{"formula": "OS5SrTa2", "sg": "Cm, no. 8", "case": "[001] axis strained uniaxially by +1%", "xc": "r2SCAN", "E(ε) − E(0) [meV atom⁻¹]": 0.276, "uniaxial normal stress (compression negative) [GPa]": 0.401}
{"formula": "Mn2YBiO6", "sg": "R3", "case": "on the lattice of Mg2YBiO6", "xc": "HSE06", "maximum spin magnetic moment on a single atom [μB]": 4.279}
{"formula": "AgNi2S4V", "sg": "P-42m, no. 111", "case": "[110] axis strained uniaxially by +2.4%", "xc": "PBEsol", "electronic density of states near the Fermi level (within about 0.2 eV) [states/eV per atom]": 0.815, "near-EF spin polarization [%]": -37.35, "maximum spin magnetic moment on a single atom [μB]": 0.469, "E(ε) − E(0) [meV atom⁻¹]": 1.361, "uniaxial normal stress (compression negative) [GPa]": 0.932}
{"formula": "BaH6Pd", "sg": "R-3m, no. 166", "case": "at the lattice parameters of SrPdH6", "xc": "PET-MAD-S 1.6 (machine-learned potential)", "remark": "without LO-TO splitting", "highest phonon wavenumber at q = 0 (without LO–TO splitting) [1/cm]": 2156}
{"formula": "ordered In0.5Ga0.5As0.25Sb0.75", "sg": "Pmm2, no. 25", "xc": "PBEsol", "V/N [Å³ per atom]": 29.9}
{"formula": "wurtzite CdSe", "sg": "P63mc", "case": "at 6 GPa", "xc": "r2SCAN+D4", "calculated band gap Eg [eV]": 1.32, "experiment": "CdSe (hexagonal, P63mc) at ambient pressure: band gap = 1.74 eV"}
{"formula": "CdHg2S6Zn3", "sg": "P3m1, no. 156", "xc": "TM", "me* [m₀]": 0.10}
{"formula": "C4Ta3V", "sg": "Pm-3m, no. 221", "xc": "r2SCAN", "formation energy per atom [eV/atom]": -0.67}
{"formula": "Cu2GaSe4Y", "sg": "I-42m, no. 121", "xc": "MACE-MPA-0+D3(BJ) (machine-learned potential)", "remark": "without LO-TO splitting", "highest phonon wavenumber at q = 0 (without LO–TO splitting) [1/cm]": 243}
{"formula": "As3PSe6", "sg": "Pm, no. 6", "xc": "r2SCAN", "remark": "doubtful: it includes the strain energy of another functional's geometry", "formation energy per atom [eV/atom]": -0.06}
{"formula": "ordered In0.25Al0.25Ga0.5P0.75As0.25", "sg": "Pm, no. 6", "xc": "LMBJ", "calculated band gap Eg [eV]": 1.96}
{"formula": "B5N4Sb", "sg": "I-4, no. 82", "xc": "PET-MAD-S 1.6+D3(BJ) (machine-learned potential)", "elastic constant C44 [GPa]": 216.5, "Poisson's ratio (Hill)": 0.177, "Vickers hardness predicted by an empirical model [GPa]": 25.02, "longitudinal wave speed cL in a polycrystal [km s⁻¹]": 9.374, "polycrystalline shear wave velocity [km s⁻¹]": 5.874, "θD from the mean sound velocity [K]": 962.3}
{"formula": "ordered Sn0.25Ge0.75Se2", "sg": "P-4, no. 81", "xc": "PET-MAD-S 1.6 (machine-learned potential)", "remark": "without LO-TO splitting", "highest phonon wavenumber at q = 0 (without LO–TO splitting) [1/cm]": 298}
{"formula": "AlTiZr2", "sg": "P4/mmm, no. 123", "case": "at the lattice parameters of MgZr2Ti", "xc": "PBEsol+SOC", "electronic density of states near the Fermi level (within about 0.2 eV) [states/eV per atom]": 1.258, "Fermi velocity averaged over the Fermi surface [10⁵ m/s]": 2.417}
{"formula": "Ba2Ga2O5", "sg": "C2/m", "xc": "EV93", "remark": "doubtful", "directionally averaged hole effective mass (harmonic mean) [m₀]": 1.502}
{"formula": "Na3TaS4 (sodium tetrathiotantalate)", "sg": "P-43m, no. 215", "xc": "SOGGA", "remark": "doubtful", "me* [m₀]": 2.21}